Calculations on aluminum-site platinum in alpha-alumina in R-3c (total magnetization (μB): 2 for q = -1, 1 for q = -2) with HSE06 (remark: one charge is never the lowest (negative U); such barriers missed their lab check, and real ones can be far lower) yield a non-radiative electron-capture barrier by Marcus theory, starting from charge state -1 of 0.00 eV and a Marcus activation energy for hole capture by the defect in charge state -2 of 1.91 eV.